{"formula": "Pd2Ge", "sg": "P63/mmc", "case": "at 10 GPa", "xc": "PBEsol", "volumetric change [%]": -4.805}
{"formula": "alpha-Fe2O3", "sg": "R-3c", "xc": "HSE03", "net spin moment [μ_B/atom]": 0.00, "observed": "saturation moment per atom = 0.002 μB (α (hematite), in a saturating field, along perpendicular to [111], weak ferromagnetic moment of canted antiferromagnet)"}
{"formula": "SnS2", "case": "freestanding sheet", "xc": "PBEsol", "ionization potential (IP) [eV]": 6.76}
{"formula": "SrGa2Al2", "sg": "Imm2", "xc": "PBEsol+D3(BJ)", "remark": "doubtful: it includes the strain energy of another functional's geometry", "E_f [eV atom⁻¹]": -0.35}
{"formula": "CaLaAuSi3", "sg": "Amm2", "case": "-1.5% biaxial strain in the (001) plane", "xc": "r²SCAN", "volume per atom [Å3/atom]": 21.6}
{"formula": "Mg2ScTa", "sg": "Pmm2", "case": "+2% biaxial strain parallel to (001)", "xc": "MACE-MPA-0 (machine-learned potential)", "volume per atom [Å3/atom]": 21.0}
{"formula": "Li4GeCO6", "sg": "C2", "case": "at 12 GPa", "xc": "r²SCAN", "volumetric change [%]": -12.79}
{"formula": "HfSn3Se6S2", "case": "sheet, -0.75% biaxial strain in its plane", "xc": "PBEsol", "ionization potential (IP) [eV]": 6.00}
{"formula": "TiSi2O6", "sg": "C222", "xc": "SevenNet-l3i5+D3(BJ) (machine-learned potential)", "volume per atom [Å3/atom]": 15.8}
{"formula": "ordered W0.5Mo0.5S2", "sg": "R3m", "case": "+2.25% biaxial strain in (0001), no Poisson relaxation", "xc": "PBE+D3(BJ)", "mean NN distance [angstrom]": 2.420, "shortest center-to-vertex distance in the S coordination polyhedron [angstrom]": 2.416, "distance from sulfur to the furthest atom in its first coordination sphere [angstrom]": 2.423}
{"formula": "ZnSiN2", "sg": "R3m", "xc": "LDA", "volume per atom [Å3/atom]": 10.1}
{"formula": "GaAl2N3", "sg": "P3m1", "case": "+0.75% biaxial strain parallel to (10-10)", "xc": "PBE", "remark": "doubtful", "orientationally averaged effective hole mass (harmonic average) [m₀]": 0.553}